Simulation summary

Na5Bi4S9 (I4/mmm), (310) facet by r2SCAN+rVV10 => surface energy 0.43 J/m²
La2Co5Ga2 (R-3m), (10-17) facet by r²SCAN => surface energy 1.32 J/m²
Zr3WRe5 (R-3m), (0001) facet by r²SCAN => surface energy 2.94 J/m²
Zn15Hf16OsO48 (R3), (01-12) facet by r²SCAN => surface energy 1.36 J/m²